Simulation summary

| crystal | space group | functional | result |
|---|---|---|---|
| V12GeAs3 | Fm-3, cubic | PET-OMat-S (machine-learned potential) | Voigt–Reuss–Hill shear modulus 80.58 GPa; E_VRH 208.3 GPa; ω_max(Γ) of the simulation cell 271.4 cm-1; E_mix (ref. V3Ge and V3As, both Pm-3n) -6.165 meV per atom; polycrystalline Poisson's ratio ν (Hill average) 0.292; polycrystalline longitudinal sound velocity 6.228 km/s |
| ordered ZnTe0.5Se0.5 | P4mm, tetragonal | optB88-vdW | Voigt–Reuss–Hill shear modulus 14.16 GPa; E_VRH 35.15 GPa; polycrystalline Poisson's ratio ν (Hill average) 0.241 |
| CsCuO | I4/mmm | r²SCAN | Voigt–Reuss–Hill shear modulus 9.59 GPa; E_VRH 25.76 GPa; elastic stiffness constant C11 44.24 GPa; elastic stiffness constant C12 19.95 GPa; elastic stiffness constant C13 16.83 GPa; elastic stiffness constant C33 51.56 GPa |
| SrAsP2 | P-1, triclinic | PET-OMAD-S (machine-learned potential) | Voigt–Reuss–Hill shear modulus 25.96 GPa; E_VRH 65.54 GPa; polycrystalline Poisson's ratio ν (Hill average) 0.262; polycrystalline longitudinal sound velocity 4.436 km/s; polycrystalline shear wave velocity 2.518 km/s; Debye characteristic temperature from elastic data 294.1 K |